ilmenite-type ZnSnO3 in R-3 by mBJ -> effective mass of electrons 0.31 m₀
cubic perovskite ZrPbO3 by r²SCAN+rVV10 -> effective mass of electrons 0.28 m₀
MgCN2 in R-3m, -1.5% (11-20) biaxial strain by HSE (remark: doubtful) -> effective mass of electrons 0.87 m₀
C18H10Cl2O2Te2 in P-1 by rVV10 -> effective mass of electrons 2.64 m₀